Simulation summary

r²SCAN on HSE06 geometries run on elemental silicon, C at an interstitial site (C_i), charge +1, spin 1/2, about C2v symmetry, nucleus: Si with 4 Si at 2.34 to 2.36 Å, 3.29 Å from the atom with the most spin, mean of 4 alike (remark: the isotropic part lacks core polarization) finished: isotropic ²⁹Si hyperfine coupling a = -28.1 MHz, axial ²⁹Si hyperfine coupling b (A∥ = a + 2b) = -4.99 MHz